At the r²SCAN+rVV10 level, amorphous As26Sb24Te50 (remark: a learned potential made the glass) shows a density of 5.668 g/cm³, a Young's modulus of 21.5 GPa, a mean coordination of 2.67, a mean bond length of 2.772 Å and a formation energy of 0.0522 eV/atom.

At the DFT (r2SCAN) level, amorphous B45N35H20 at 2.505 g/cm³ (remark: a learned potential made the glass) shows a static dielectric constant of 8.58.

At the r²SCAN with HSE06's shift level, amorphous ITZO (In:Zn:Sn = 36:36:28) (remark: a learned potential made the glass) shows a refractive index at 633 nm of 2.106.

According to DFT (r2SCAN), amorphous Li35Si30B27Al8 oxide (remark: a learned potential made the glass) has a static dielectric constant of 6.12.

According to r²SCAN+rVV10, amorphous Sb52Se48 (remark: a learned potential made the glass) has a density of 5.467 g/cm³, a Young's modulus of 22.9 GPa, a mean coordination of 2.63, a mean bond length of 2.712 Å and a formation energy of -0.114 eV/atom.

According to DFT (r2SCAN), amorphous germanium-tellurium-selenium (25 at.% Ge, 36 at.% Te and 39 at.% Se) (remark: a learned potential made the glass) has a static dielectric constant of 13.7.

According to r²SCAN+rVV10, amorphous Si93La7 oxide (remark: a learned potential made the glass) has a density of 2.483 g/cm³, a Young's modulus of 65.5 GPa, a mean coordination of the cations of 4.10, a mean bond length of 1.695 Å and a formation energy of -3.02 eV/atom.

At the DFT (r2SCAN) level, amorphous germanium-antimony-tellurium-selenium (13 at.% Ge, 25 at.% Sb, 42 at.% Te and 20 at.% Se) (remark: a learned potential made the glass) shows a static dielectric constant of 32.2.

At the r²SCAN with HSE06's shift level, amorphous arsenic-selenium (43 at.% As and 57 at.% Se) (remark: a learned potential made the glass) shows a refractive index at 1550 nm of 2.896.

According to r²SCAN with HSE06's shift, amorphous Ge26Te74 (remark: a learned potential made the glass; this method failed a lab check: Tauc gap, between like materials) has a computed Tauc gap of 0.604 eV.

At the DFT (r2SCAN) level, amorphous Si0.093B0.648N0.259:H (46 at.% H, density 1.932 g/cm³) (remark: a learned potential made the glass) shows a static dielectric constant of 6.85.

At the r²SCAN with HSE06's shift level, amorphous germanium-antimony-sulfur (17 at.% Ge, 44 at.% Sb and 39 at.% S) (remark: a learned potential made the glass; this method failed a lab check: Tauc gap, between like materials) shows a computed Tauc gap of 0.674 eV.

According to r²SCAN+rVV10, amorphous Si39.8O21.7N38.6 (remark: a learned potential made the glass) has a density of 2.898 g/cm³, a Young's modulus of 199 GPa, a mean coordination of the cations of 4.04, a mean bond length of 1.711 Å and a formation energy of -1.64 eV/atom.

At the r²SCAN with HSE06's shift level, amorphous IZO (Zn:In = 54:46) (remark: a learned potential made the glass) shows a refractive index at 633 nm of 2.177.

At the r²SCAN with HSE06's shift level, amorphous gallium-silicon-selenium-sulfur (25 at.% Ga, 15 at.% Si, 32 at.% Se and 28 at.% S) (remark: a learned potential made the glass) shows a refractive index at 1550 nm of 2.319.

According to r²SCAN+rVV10, amorphous La42.3O46.2N11.5 (remark: a learned potential made the glass) has a density of 6.100 g/cm³, a Young's modulus of 69.6 GPa, a mean coordination of the cations of 5.76, a mean bond length of 2.452 Å and a formation energy of -3.12 eV/atom.